Q: What does HSE06 on r²SCAN geometries give for a Zn atom (with a share of the trapped electrons; neighbours O at 1.98, 2.05 and 2.15 Å; nearest metal Zn at 2.45 Å; 4.13 Å from the defect) at interstitial H (charge -1; as a hydroxyl; nearest metals Zn at 2.3 Å, Ga at 2.4 Å, Ga at 2.5 Å, Zn at 2.6 Å and Ga at 3.3 Å) in non-crystalline Ga-Zn oxide of metal composition Ga:Zn = 2:1 (remark: such values missed their lab check; a learned potential made the glass; it may ionize in a larger cell; metals trap two of the electrons)?
A: The electric quadrupole interaction constant C_Q(⁶⁷Zn) is 18.9 MHz and the EFG tensor asymmetry is 0.73.

Q: What does rev-vdW-DF2//r²SCAN+rVV10 give for the removal of one surface atom as SrCl2(g) on rearranged form of hydroxylated tetragonal SrTiO3(001), SrO-ended, with OH that bridge two Sr and lattice OH, after adsorbing 5.0 HCl per nm² (1.21 nm² cell) (remark: not checked against measurements; a rebuilt layer, which a real surface needn't reach; an upper bound)?
A: The energy of removal at the most favourable site found, using surface ligands where any are needed is 3.95 eV.

Task: estimate the r²SCAN with semicore states result for an O atom (bonded to 1 In and 3 Zn at 1.93 to 2.21 Å) in non-crystalline In-Zn oxide of metal composition In:Zn = 1:2 (pristine structure from quench run 5) (remark: such values missed their lab check; a learned potential made the glass; the sign means little, as η is near 1).
Answer: oxygen-17 quadrupolar coupling C_Q 2.08 MHz

Q: What does RPBE//rev-vdW-DF2 give for the reaction Zr(CH3O)(MeCp)(CH3)* → Zr(CH3O)(CH3)* + (MeCp)* on Al-terminated D023-ZrAl3(110) (remark: this method puts whole depositions too far uphill)?
A: The Δ_rE for separately adsorbed species is 0.47 eV.

Q: What does HSE06 on r²SCAN geometries give for an O atom (neighbours In at 2.06 Å (which has 6 O), In at 2.06 Å (6 O), In at 2.13 Å (6 O); 3.76 Å from the defect) at interstitial H (charge -1; as H on metal; nearest metals Ga at 1.5 Å, In at 2.3 Å, Ga at 3.4 Å, Ga at 3.7 Å and Zn at 3.8 Å) in a-In–Ga–Zn–O with cation ratio In:Ga:Zn = 3:2:1 (remark: such values missed their lab check; a learned potential made the glass; usually not the lowest form at this charge; includes a lasting rearrangement of the glass)?
A: The oxygen-17 quadrupolar coupling C_Q is 4.68 MHz and the EFG tensor asymmetry is 0.44.

Q: What does rev-vdW-DF2//r²SCAN+rVV10 give for the etch step (*O)3SiBr + HF(g) + H2O(g) → (*O)2SiBrF + *OH + H2O(g) (HF breaking the Si-O back bond, with H2O as the proton's relay) on single-silanol-terminated (101) surface of α-cristobalite SiO2 with a hydroxyl density of 4.9 nm⁻² (simulation cell of 1.63 nm²) (remark: r2SCAN+rVV10 missed its lab check on barriers)?
A: The transition-state energy minus the sum of the isolated reactant energies is 0.20 eV.

Task: estimate the LAK on r²SCAN geometries result for an O atom (bonded to 4 In; 3.86 Å from the defect) at interstitial H (charge -1; as a hydroxyl; nearest metals Ga at 2.3 Å, In at 2.4 Å, In at 2.5 Å, In at 2.7 Å and In at 2.8 Å) in non-crystalline In-Ga oxide of metal composition In:Ga = 2:1 (remark: such values missed their lab check; a learned potential made the glass; it may ionize in a larger cell; metals trap two of the electrons, and in HSE06 such forms are almost never as stable as charge +1).
Answer: oxygen-17 quadrupolar coupling C_Q 3.11 MHz

Task: estimate the r²SCAN with semicore states result for an O atom (bonded to 1 Ga and 3 Zn at 1.88 to 2.23 Å) in a-In–Ga–Zn–O with cation ratio In:Ga:Zn = 1:3:2 (pristine structure from quench run 6) (remark: such values missed their lab check; a learned potential made the glass).
Answer: oxygen-17 quadrupolar coupling C_Q 3.65 MHz

Q: What does rev-vdW-DF2 give for the band of the antisymmetric stretch of H bonded to Ru and Si (mixed with the symmetric stretch of H bonded to Ru and Si; 2 modes per cell) at the reacting site after the step SiH3(NiPr2) → SiH3* + NiPr2* on clean Ru(0001) surface (in-plane cell area of 1.0 nm²) (remark: such values missed their lab check in r2SCAN+rVV10; the product may have lower forms)?
A: The intensity-weighted harmonic frequency ΣI_iω_i/ΣI_i is 879 cm^-1.

Q: What does rev-vdW-DF2 give for the reaction Si3H8* + F* → SiH3SiH2SiH2* + HF* on Ru/Si-terminated CsCl-type RuSi(110) precovered with 12.3 F per nm² (0.97 nm² cell) (remark: this method missed its lab check on clean surfaces' barriers; the layer has a lower arrangement that the search missed; the barrier may be too high, as the path starts above the reactants' lowest state; the surface itself rearranges; the layer rearranges into a lower form than its reference; may include a further rebuilding of the surface; the clean surface was searched harder than the layer)?
A: The E_TS(covered) − E_TS(clean), both relative to the gas phase is 3.34 eV.

Task: estimate the ωB97X-D3(BJ) result for gaseous CrCp(CO)2(NO) (name: dicarbonyl(cyclopentadienyl)(nitrosyl)chromium).
Answer: zero-point vibrational energy 3.056 eV

Q: What does r²SCAN ΔSCF on r²SCAN+rVV10 geometries give for a C atom (in C5HF6O2; bonded to O and 2 C; one of 2 alike) of reacted hexafluoroacetylacetone (enol) (split into C5HF6O2 (on Hf) and H (on O)) on clean monoclinic HfO2(-111) surface (adsorbed at an areal density of 0.76/nm²) (remark: not checked against measurements; other products may be lower)?
A: The initial-state part of the C 1s shift (relative to C bonded to O and 2 C in gaseous Hhfac, a mean over 2 such atoms) is 0.08 eV.

Q: What does LAK on r²SCAN geometries give for Mg-substituted GaSb (F-43m, 3.12% Mg occupancy on the Ga site, 5.5×10²⁰ cm⁻³) (neutral dopants in a periodic supercell, lattice constants fixed at the undoped r2SCAN+rVV10 values, without SOC) (remark: not checked against measurements)?
A: The free holes per dopant is 1.

Task: estimate the ωB97X-D3(BJ) result for gaseous Ge(hmds)(OH) (name: (bis(trimethylsilyl)amido)(hydroxo)germanium).
Answer: zero-point vibrational energy 6.668 eV

Q: What does transition-state theory on rev-vdW-DF2//r²SCAN+rVV10 give for the etch step CH3Cl(g) → CH3 (on 1 Au) + Cl (on 3 Au) (CH3Cl breaking its C-Cl bond) on clean Au(111) surface (surface area of 1.16 nm² per cell) (remark: not checked against measurements)?
A: The log10(rate/s⁻¹) per free site, from the gas at 1 Torr and 25 °C is -18.4, the log10(rate/s⁻¹) per free site, from the gas at 1 Torr and 250 °C is -9.3, the log10(rate/s⁻¹) per free site, from the gas at 1 Torr and 600 °C is -4.2, the log10 k (k in s⁻¹) at 25 °C, starting from the adsorbed state is -13.1, the log10 k (k in s⁻¹) at 250 °C, starting from the adsorbed state is -2.3 and the log10 k (k in s⁻¹) at 600 °C, starting from the adsorbed state is 3.5.

Q: What does PBEsol ΔSCF on r²SCAN+rVV10 geometries give for a Cl atom (in Cl4Ta; bonded to Ta, and to 2 Mo of the surface) of reacted TaCl5 (split into Cl4Ta (on Mo and O) and Cl (on Mo)) on Mo(110) surface with a 1/2 ML (2×1) oxygen overlayer in threefold sites (adsorbed at an areal density of 0.89/nm²) (remark: not checked against measurements; other products may be lower)?
A: The ΔE_B(Cl 2p3/2) + Φ(adsorbate-free surface), relative to the average over 5 Cl bonded to Ta in gaseous TaCl5 is -1.78 eV.